Calculated properties

## CdTe₂ in Pa3̄, #205, temperature: 300
r²SCAN+rVV10 results
lattice contribution to the c-axis thermal conductivity at room temperature from Boltzmann transport theory at the r2SCAN level: 0.78 W/(m K)

## CsLuMg₆S₈ in R3̄m, #166, temperature: 300
r2SCAN results
lattice contribution to the c-axis thermal conductivity at room temperature from Boltzmann transport theory at the r2SCAN level: 3.21 W/(m K)

## YSi₉O₂ in P3̄m1, #164, temperature: 300
r2SCAN results
lattice contribution to the c-axis thermal conductivity at room temperature from Boltzmann transport theory at the r2SCAN level: 8.61 W/(m K)

## Si₃₁C₃₃ in P4̄3m, #215, temperature: 300
r2SCAN results
lattice contribution to the c-axis thermal conductivity at room temperature from Boltzmann transport theory at the r2SCAN level: 267.16 W/(m K)